First-principles data

With DFT-r2SCAN, we obtain for As substituting for Si at the Σ7 (321)[-111] symmetric tilt grain boundary in diamond-cubic Si (substituting on the most open Si site, charge 0, one solute atom per 1.66 nm²) (remark: not checked against measurements; a carrier is delocalized, so it depends on the cell's size) a segregation energy relative to a substitutional site in bulk Si (negative = favorable segregation) of -0.42 eV.